Simulation summary

compound	method	remark	transition-state energy relative to the adsorbed reactant [eV]
splitting of surface-bound MoN(CO)2 into surface-bound Mo(CO)2 and one nitrogen adatom on the (001) face of beta-Mo2N terminated by molybdenum and nitrogen	RPBE//rev-vdW-DF2	the barrier may be far too high, as the path may not begin at the reactant's lowest pose	1.07